Computed values

| crystal | symmetry | case | functional | distance between the Ni-Ni neighbours that the load stretches most (at 7.5% tensile strain) [Å] | distance between the Ni-Ni neighbours that the load stretches most (at 8.1% tensile strain) [Å] | distance between the Ni-Ni neighbours that the load stretches most (at 8.5% tensile strain) [Å] | distance between the Ni-Ni neighbours that the load stretches most (at 8.8% tensile strain) [Å] | distance between the Ni-Ni neighbours that the load stretches most (at 9.1% tensile strain) [Å] | distance between the Ni-Ni neighbours that the load stretches most (at 9.4% tensile strain) [Å] |
|---|---|---|---|---|---|---|---|---|---|
| NiGe | Pnma, #62 | MnP-type phase, cell edges b < a < c, stretched along [001] with zero transverse and shear stresses | DFT-r2SCAN | 3.075 | 3.102 | 3.119 | 3.139 | 3.187 | 3.557 |